HfZrSi2Se2 (space group Imma) by DFT (PBE) (remark: doubtful: it includes the strain energy of another functional's geometry) => alloy formation enthalpy from the P4/nmm parent compounds ZrSiSe and HfSiSe -0.157 meV/atom